Computed values

Q: What does HSE06 give for Zr2Co in I4/mmm (in the unit cell of Ti2Co)?
A: The calculated band gap Eg is 0.00 eV.
Experimentally, unstrained Zr2Co (I4/mcm) has a band gap of 0 eV (a metal, no gap).

Q: What does r2SCAN give for Hf3VCN3 in I4mm (remark: not the ground state)?
A: The calculated band gap Eg is 0.00 eV.

Task: estimate the DD-r2SCANH result for CaTlSbBr2Cl4 in C2 (under uniaxial strain of +3% in the [001] direction).
Answer: calculated band gap Eg 4.73 eV

Q: What does HISS give for LuSBr in Pmmn (in the unit cell of TbSBr)?
A: The calculated band gap Eg is 4.50 eV.

Task: estimate the TASK result for Mg2ZrGeN4 in Pmn2_1.
Answer: calculated band gap Eg 4.01 eV

Task: estimate the PBEsol result for Sc6Ga2N in Fm-3m.
Answer: calculated band gap Eg 0.00 eV

Q: What does HSE06 give for CdPbGe2P4 in I-4?
A: The calculated band gap Eg is 0.00 eV.

Q: What does r2SCAN give for ZnO in F-43m (under uniaxial strain of +1.5% in the [001] direction)?
A: The calculated band gap Eg is 1.10 eV.
When unstrained ZnO (zinc blende, F-43m) is measured, the band gap is 3.27 eV.

Q: What does PBEsol give for Ta2Hf5 in I4/mmm?
A: The calculated band gap Eg is 0.00 eV.

Q: What does HSE06 give for SnTi2Se6 in C2/m?
A: The calculated band gap Eg is 0.50 eV.

Q: What does r2SCAN-L give for NaAlSe2 in C2/c (+0.8% (001) biaxial strain)?
A: The calculated band gap Eg is 3.10 eV.

Task: estimate the M08-HX result for CdZn3SeTe3 in Amm2.
Answer: calculated band gap Eg 4.25 eV

Task: estimate the HISS result for BaSrPb2O6 in Imm2.
Answer: calculated band gap Eg 1.23 eV

Task: estimate the GW (G0W0 from r2SCAN) result for CsCd4As3 in P4/mmm.
Answer: calculated band gap Eg 0.68 eV

Q: What does HSE06 give for Ti3RuCN3 in P4mm?
A: The calculated band gap Eg is 0.00 eV.

Task: estimate the r2SCAN0 result for TlAsF6 in R-3m (in the unit cell of TlSbF6).
Answer: calculated band gap Eg 7.54 eV